First-principles data

Crystal  Symmetry  System  Method  Remark  Shearing stress (τ) [GPa]
SrPbF6  R-3  +6.75% shear strain between [1-100] and [11-20]  r2SCAN  doubtful: two programs disagree under PBEsol  0.512